With r2SCAN+SOC, we obtain for the P_C defect in C1 Ti1 Zr2 (P6̄m2) (1/8 substitution) (remark: doubtful: it includes the strain energy of another functional's geometry) a ΔE_sub of 0.20 eV.